Simulation summary

According to r²SCAN, Hg₇Se₂Te₅ (#1) has a length of lattice vector a of 4.573 Å, a unit-cell parameter b of 7.919 Å and a c lattice constant of 13.68 Å.

According to PBEsol, neutral antisite titanium on the silicon sublattice (next to 6 Mo) in MoTi₂C₂Si (#187) (48-atom host supercell) has a density of states within about 0.4 eV of the Fermi energy of 0.393 states/eV per atom.

At the r2SCAN+SOC level, a substitutional sulfur impurity at the oxygen site in RuNbK₂O₆ (#225) (sublattice concentration 1/24) shows a density of states within about 0.4 eV of the Fermi energy of 0.470 states/eV per atom.

According to PBEsol, a substitutional titanium impurity at the vanadium site (site 1 of 2) in MoV₂HfO₆ (#146) (sublattice concentration 1/8) has a ΔE_sub of -1.21 eV.